DFT results

compound	space group	system	experimental value	theory	remark	result
ZnCd3MgTe5	No. 160	-	-	PBEsol	-	computed minimum direct band gap 0.841 eV
pyrite-type SiP2	Pa-3	(001) surface, 11.4 Å film	-	PET-OMat-S (machine-learned potential)	-	specific surface energy 0.5 J m⁻²
Mg4PBr5 (10-10)	No. 189	13.6 Å thick film	-	r2SCAN	-	electron affinity (EA) 2.9 eV
CoTiSi (001)	No. 62	13.8 Å thick film	-	PBEsol	-	vacuum work function 3.8 eV
Si4Ge3C	No. 111	neutral germanium-on-silicon antisite (Ge_Si), referenced to the elemental phases, 32 atoms per supercell, biaxial ε_∥ = -3% in (001)	-	WC	doubtful: it includes the strain energy of another functional's geometry	formation energy E_f 0.3 eV
Sn5Si9	No. 8	-	-	LDA	-	electronic DOS in a window of about ±0.4 eV centered on the Fermi energy 0.067 states/eV per atom
tetradymite-type Sb2SeTe2	-	neutral missing antimony atom (v_Sb), relative to the pure elements, supercell of 35 atoms	-	r2SCAN+D4	doubtful: it includes the strain energy of another functional's geometry	formation energy E_f 1.6 eV
NbTa2Ge6	No. 21	-	-	LDA	-	electronic DOS in a window of about ±0.4 eV centered on the Fermi energy 0.350 states/eV per atom
In2PSb	P3m1	neutral Sb-on-P antisite, 36-atom cell, from the pure elements	-	LDA	doubtful: it includes the strain energy of another functional's geometry	formation energy E_f -0.3 eV
CoAuAs2	No. 164	-	-	PBE	without LO-TO splitting	maximum zone-center phonon frequency (no LO-TO splitting) 212 cm-1
AlZnScO4	No. 160	-	-	LDA	-	isotropic shear modulus μ (Hill approximation) 73.20 GPa; Hill-averaged Young's modulus 195.8 GPa; C11 305.0 GPa; C12 152.3 GPa; C13 141.8 GPa
C15 CuBe2	-	-	-	LDA	-	electronic DOS in a window of about ±0.4 eV centered on the Fermi energy 0.186 states/eV per atom
Pb2TeSe	No. 8	-	-	revTPSS	-	mean atomic volume 32 Å³ per atom
matlockite-type bismuthyl bromide	-	neutral missing bismuth atom (v_Bi), calculated in a cell of 24 atoms	-	HSEsol	doubtful	total spin moment per cell 3 μ_B
PtTiSi2 (100)	No. 31	8.1 Å thick film	-	PBEsol	-	avg. NN distance r_NN 2.494 angstrom; extent of the slab's atomic coordinates along the surface normal 6.244 angstrom; shortest interatomic contact 2.449 angstrom
CdMg3F8	No. 47	neutral missing magnesium atom (v_Mg) (site 3 of 3), relative to the pure elements, supercell of 36 atoms	-	PBEsol	-	formation energy E_f 12.4 eV
Ge2Bi2InGaSe8	-	freestanding sheet	-	PBE	doubtful	ionization potential (IP) 5.4 eV
B2NP	R3m	(11-20) surface, 8.6 Å film	-	LDA	-	ionization potential (IP) 5.0 eV
2H-SnS2	P-3m1	sheet, 2 layers	SnS2 (P-3m1): band gap = 2.27 eV (monolayer)	PBE+D3(BJ)	-	computed energy band gap 1.5 eV
SnSi2Ge3	No. 8	tantalum substituting for tin (Ta_Sn), 1-in-5 replacement	-	LDA	doubtful: the moment doesn't fit the electron count, so bands are partly filled on this k-mesh	total spin moment per cell 0.856 μ_B; maximum site-projected spin moment 0.424 μ_B
AlSc5N6	No. 10	-	-	r2SCAN	-	mean atomic volume 11 Å³ per atom
MoWGe2Si2	No. 12	-	-	PBEsol	-	a 8.617 angstrom; unit-cell parameter b 3.254 angstrom; lattice constant c 6.507 angstrom; volumetric mass density 9.451 g/cm³; avg. NN distance r_NN 2.628 angstrom; conventional unit cell angle β 112.0 deg
fcc magnesium metal	-	substitutional gold (Au_Mg), 1-in-27 replacement	-	r2SCAN	-	a 4.442 angstrom; average distance from the dopant site to its 12 nearest neighbors 3.065 angstrom; volumetric strain based on volume per atom -2.731 %
AlN	F-43m	neutral N interstitial, 54-atom cell	-	LDA	-	total spin moment per cell 1 μ_B; maximum site-projected spin moment 0.595 μ_B
fcc cobalt metal (111)	-	15.9 Å thick film	-	r2SCAN	doubtful	electronic DOS in a window of about ±0.2 eV centered on the Fermi energy 2.187 states/eV per atom
Al2Ga3NP4	No. 160	-	-	r2SCAN+D4	doubtful: it includes the strain energy of another functional's geometry	E_f -0.5 eV/atom
CsRbSnCl6	F-43m	neutral Rb vacancy, 36-atom cell, from the pure elements	-	PBEsol	-	formation energy E_f 5.4 eV
Al2GaIn2P5	No. 160	-	-	LDA	-	m_e* 0.12 m_e
Zn4Se2STe	No. 25	-	-	r2SCAN	doubtful	directional harmonic mean hole mass ⟨1/m_h*⟩⁻¹ 0.454 m_e
Ir2SbAsS2 (001)	No. 4	5.9 Å thick film	-	PBE	-	ionization potential (IP) 4.9 eV
GaCrO3	No. 161	neutral gallium-on-chromium antisite (Ga_Cr), relative to the pure elements, supercell of 40 atoms	-	r2SCAN	-	formation energy E_f 0.8 eV
Al2NiRu (110)	No. 123	6.3 Å thick film	-	PBEsol	-	avg. NN distance r_NN 2.491 angstrom; extent of the slab's atomic coordinates along the surface normal 4.236 angstrom; shortest interatomic contact 2.416 angstrom